Calculated properties

According to rev-vdW-DF2, Si-terminated C49-TiSi2(021) slab with O in a subsurface interstitial position (axes a < c < b, 1.2 O atoms/nm², most stable site up to 2.37 Å deep) (remark: the real surface would probably be partly covered by its own adatoms; metastable, as a structure with a displaced host atom lies lower) has a h_O above the clean-surface top atomic plane of -2.45 angstrom, a distance from the oxygen atom to its nearest silicon neighbor of 1.77 angstrom, a distance from the oxygen atom to its nearest titanium neighbor of 2.15 angstrom and a Bader charge on O of -1.64 e.

At the HSE06 on r²SCAN geometries level, an H atom (of a hydroxyl; nearest O at 0.961 and 2.33 Å; its O has Ga at 1.87 Å (which has 4 O), Zn at 2.10 Å (4 O)) at interstitial H (charge -1; as a hydroxyl; nearest metals Ga at 2.4 Å, Ga at 2.6 Å, Zn at 2.7 Å, Ga at 2.8 Å and Ga at 2.8 Å) in amorphous Ga-Zn oxide (Ga:Zn = 1:1) (remark: such values missed their lab check, which had only other elements; a learned potential made the glass; metals trap two of the electrons) shows a quadrupolar coupling C_Q(²H) of 0.315 MHz and an asymmetry ηQ of the quadrupole coupling tensor of 0.03.

At the harmonic transition-state theory on optB88-vdW//rev-vdW-DF2 level, the reaction HCOOH* → CHOH* + O* on Ru(0001) precovered with 1.3 dmbd per nm² (1.59 nm² cell, dmbd: 2,3-dimethylbutadiene) (remark: the same calculation in rev-vdW-DF2 missed its lab check on clean surfaces' barriers; any barrier to entering the layer is left out) shows a log10 of the reactive sticking coefficient at 300 °C, neglecting site blocking by the layer of -2.4.

According to optB88-vdW//rev-vdW-DF2, CH3NC(CH3)NCH(a) → CH3NC(CH3)N(a) + CH(a) at the Al-terminated NiAl(100) surface (remark: the same calculation in rev-vdW-DF2 missed its lab check) has a forward barrier Ea,fwd, referenced to the adsorbed reactant of 0.58 eV.